Calculated properties

We ran DFT (PBE) on YGe2NbO8 [I-4] (+2% uniaxial strain along [100], other dimensions held) and found that its calculated band gap is 2.74 eV.